Simulation summary

Formula, Case, Functional, Remark, C-H bond length in the transition state (breaking bond) [Å], "Rigid-slab imaginary frequency at the first-order saddle point, given as a positive number [cm⁻¹]", Transition-state net Bader charge of the adsorbate [e], ΔE_ZPE‡ for the forward reaction [eV]
reaction Ru(EtCp)(dmpd)* → Ru(CH3C(CH2)CHC(CH2)CH2)(EtCp)* + H* on Ru(10-15), "dmpd: 2,4-dimethylpentadienyl", rev-vdW-DF2, "the barrier may be far too high, as the path may not begin at the reactant's lowest pose", 1.41, 833, -0.40, -0.13